Computed values

PBEsol gives intermetallic NiCu (I4₁/amd) a near-Fermi-level density of states (DOS, window half-width ≈ 0.2 eV) of 1.431 states/eV per atom, a mean carrier speed at the Fermi energy of 1.651 10⁵ m/s, a direction-averaged Drude plasma frequency of 3.901 eV, an in-plane Drude plasma frequency of 4.079 eV, a c-axis unscreened plasma energy of 3.517 eV and a product of resistivity and electron mean free path, averaged over directions of 11.60 10⁻¹⁶ Ω m².

vdW-DF2 gives intermetallic MoZn₂Ga (P4/mmm) a near-Fermi-level density of states (DOS, window half-width ≈ 0.2 eV) of 0.745 states/eV per atom, a mean carrier speed at the Fermi energy of 3.057 10⁵ m/s, an isotropic shear modulus μ (Hill approximation) of 36.34 GPa, an isotropic Young's modulus in the Voigt–Reuss–Hill (VRH) scheme of 97.23 GPa, a C11 of 130.6 GPa and a C12 of 104.5 GPa.

HSE06 predicts that intermetallic ZrCuSn (P6₃mc) ((0001) plane strained biaxially by +1.5%) (remark: doubtful) has a near-Fermi-level density of states (DOS, window half-width ≈ 0.2 eV) of 0.368 states/eV per atom.

PBEsol predicts that O1 Sc4 Se3 (Cmmm) (remark: doubtful: the average over energy may be far from the value at the Fermi level itself, and can even change the other way) has a near-Fermi-level density of states (DOS, window half-width ≈ 0.2 eV) of 0.428 states/eV per atom.

PBEsol gives O1 Te3 Zn4 (P4̄3m) ((001) plane strained biaxially by -1.5%) (remark: doubtful) a near-Fermi-level density of states (DOS, window half-width ≈ 0.2 eV) of 0.209 states/eV per atom.

r2SCAN+SOC predicts that Hf₃TaO (hafnium tantalum oxide) (Pm3̄m) has a near-Fermi-level density of states (DOS, window half-width ≈ 0.2 eV) of 0.436 states/eV per atom.

HSEsol gives TaIr7 (Fm-3m) a near-Fermi-level density of states (DOS, window half-width ≈ 0.2 eV) of 0.609 states/eV per atom, an isotropic shear modulus μ (Hill approximation) of 265.5 GPa, an isotropic Young's modulus in the Voigt–Reuss–Hill (VRH) scheme of 651.8 GPa, a C11 of 663.9 GPa, a C12 of 265.8 GPa and a C44 of 322.0 GPa.

N12 gives Ge1 Mg3 N1 (Pm3̄m) a near-Fermi-level density of states (DOS, window half-width ≈ 0.2 eV) of 0.542 states/eV per atom.

LDA predicts that BiTe (bismuth telluride) (Fm3̄m) has a near-Fermi-level density of states (DOS, window half-width ≈ 0.2 eV) of 0.740 states/eV per atom and a mean carrier speed at the Fermi energy of 12.52 10⁵ m/s.

r²SCAN gives Ti₂HfMoC₄ (titanium hafnium molybdenum carbide) (P2/m) (cell parameters taken from Ti₂WMoC₄) a near-Fermi-level density of states (DOS, window half-width ≈ 0.2 eV) of 0.333 states/eV per atom.

r²SCAN gives intermetallic PtCu (P4/nmm) (cell parameters taken from PtAu) a near-Fermi-level density of states (DOS, window half-width ≈ 0.2 eV) of 0.818 states/eV per atom, a mean carrier speed at the Fermi energy of 4.265 10⁵ m/s, a direction-averaged Drude plasma frequency of 6.060 eV, an in-plane Drude plasma frequency of 6.753 eV, a product of resistivity and electron mean free path, averaged over directions of 9.082 10⁻¹⁶ Ω m² and a resistivity–mean free path product in the basal plane of 7.462 10⁻¹⁶ Ω m².

vdW-DF3-opt2 gives intermetallic AlGa (R3̄m) a near-Fermi-level density of states (DOS, window half-width ≈ 0.2 eV) of 0.416 states/eV per atom and a mean carrier speed at the Fermi energy of 13.67 10⁵ m/s.

r²SCAN predicts that intermetallic NbVPt₂ (P4/mmm) has a near-Fermi-level density of states (DOS, window half-width ≈ 0.2 eV) of 0.602 states/eV per atom and a mean carrier speed at the Fermi energy of 5.167 10⁵ m/s.

LDA gives Fe₂Co₃Ge (iron cobalt germanide) (P3̄m1) (under uniaxial strain of -3% in the [0001] direction, other dimensions fixed) a near-Fermi-level density of states (DOS, window half-width ≈ 0.2 eV) of 0.790 states/eV per atom, a spin polarization ratio near the Fermi energy of -57.36 % and a maximum atom-resolved spin moment of 2.910 μB.

HSE12s gives intermetallic Zr₄RuRh (P4/mmm) a near-Fermi-level density of states (DOS, window half-width ≈ 0.2 eV) of 0.594 states/eV per atom.

v2-sregTM gives Ba₂RuZnO₆ (barium ruthenium zinc oxide) (Fm3̄m) (under uniaxial strain of +2% in the [111] direction, other dimensions fixed) (remark: not the ground state) a near-Fermi-level density of states (DOS, window half-width ≈ 0.2 eV) of 0.506 states/eV per atom, a spin polarization ratio near the Fermi energy of 99.79 % and a maximum atom-resolved spin moment of 1.291 μB.

LAK predicts that cubic perovskite BaMoO₃ (under uniaxial strain of +0.5% in the [001] direction) has a near-Fermi-level density of states (DOS, window half-width ≈ 0.2 eV) of 0.421 states/eV per atom, an E_strained − E_unstrained of -0.343 meV atom⁻¹ and a uniaxial normal stress (compression negative) of 0.274 GPa.

r²SCAN predicts that B1 Si1 (R3m) (cell parameters taken from AlB) has a near-Fermi-level density of states (DOS, window half-width ≈ 0.2 eV) of 0.246 states/eV per atom, a mean carrier speed at the Fermi energy of 13.21 10⁵ m/s, a direction-averaged Drude plasma frequency of 10.63 eV, an in-plane Drude plasma frequency of 10.38 eV, a c-axis unscreened plasma energy of 11.13 eV and a product of resistivity and electron mean free path, averaged over directions of 6.336 10⁻¹⁶ Ω m².

PBEsol gives intermetallic Ti₂PtPdGa₂ (P6̄m2) (at 4 gigapascals) a near-Fermi-level density of states (DOS, window half-width ≈ 0.2 eV) of 0.599 states/eV per atom.

SCAN+rVV10 gives Ca2HfZrSbP3 (Pm) (at 2 GPa) a near-Fermi-level density of states (DOS, window half-width ≈ 0.2 eV) of 0.156 states/eV per atom.

r²SCAN predicts that LiAg₂Si (lithium silver silicide) (Fm3̄m) has a near-Fermi-level density of states (DOS, window half-width ≈ 0.2 eV) of 0.234 states/eV per atom, a mean carrier speed at the Fermi energy of 11.32 10⁵ m/s, a direction-averaged Drude plasma frequency of 7.283 eV and a product of resistivity and electron mean free path, averaged over directions of 10.76 10⁻¹⁶ Ω m².

r2SCAN+rVV10 gives Hf2S2SeTe (P3m1) a near-Fermi-level density of states (DOS, window half-width ≈ 0.2 eV) of 0.208 states/eV per atom.

HSE06 predicts that LaAuGa6 (P4/mmm) (at 15 GPa) has a near-Fermi-level density of states (DOS, window half-width ≈ 0.2 eV) of 0.171 states/eV per atom.

r2SCAN-L predicts that SrLaAu2P2 (P-3m1) (-2.4% uniaxial strain along [11-20]) has a near-Fermi-level density of states (DOS, window half-width ≈ 0.2 eV) of 0.358 states/eV per atom.

HISS+SOC predicts that intermetallic Ba₂SrIn₂ (P3̄m1) has a near-Fermi-level density of states (DOS, window half-width ≈ 0.2 eV) of 0.461 states/eV per atom.

vdW-DF3-opt2 gives C1 P2 V2 (C2/m) a near-Fermi-level density of states (DOS, window half-width ≈ 0.2 eV) of 0.410 states/eV per atom.

HSE06 predicts that Re2N (P63/mmc) has a near-Fermi-level density of states (DOS, window half-width ≈ 0.2 eV) of 0.252 states/eV per atom.

r2SCAN+rVV10 predicts that intermetallic ScMoCr₄ (F4̄3m) has a near-Fermi-level density of states (DOS, window half-width ≈ 0.2 eV) of 0.598 states/eV per atom.

r²SCAN predicts that LaPdZn2Si (I4mm) has a near-Fermi-level density of states (DOS, window half-width ≈ 0.2 eV) of 0.373 states/eV per atom, a direction-averaged Drude plasma frequency of 5.206 eV, an in-plane Drude plasma frequency of 5.163 eV, a c-axis unscreened plasma energy of 5.292 eV, a product of resistivity and electron mean free path, averaged over directions of 13.37 10⁻¹⁶ Ω m² and a resistivity–mean free path product in the basal plane of 12.89 10⁻¹⁶ Ω m².

vdW-DF2 gives orthorhombic NiGe a near-Fermi-level density of states (DOS, window half-width ≈ 0.2 eV) of 0.330 states/eV per atom.

LDA gives C3 Si3 Sn2 (Cmm2) a near-Fermi-level density of states (DOS, window half-width ≈ 0.2 eV) of 0.315 states/eV per atom.

HSE06 gives GaB₂ (gallium boride) (P6/mmm) a near-Fermi-level density of states (DOS, window half-width ≈ 0.2 eV) of 0.129 states/eV per atom.